Simulation summary

compound; case; method; result; experimental value
rhombohedral arsenic; neutral lattice vacancy (Vac_As), calculated in a cell of 32 atoms; LDA; calculated highest occupied to lowest unoccupied eigenvalue gap 0.000 eV; -
w-indium nitride; (11-20) surface, 3.5 Å slab; RPBE; EA 4.16 eV; InN (P63mc): electron affinity 5.8 eV (approximate value)